{"formula": "CsNb₂Cl₇", "sg": "Fdd2", "xc": "a study of an altermagnet's splitting in HSE06 (with r²SCAN+rVV10's k-mesh correction)", "remark": "from a coarse k-mesh", "average altermagnetic spin splitting (HSE06) [eV]": 0.037}
{"formula": "NiOsO₃(OH)", "sg": "Pc", "xc": "a test of r²SCAN+U's magnetic order (no splitting calculated)", "average altermagnetic spin splitting (HSE06) [eV]": 0.000}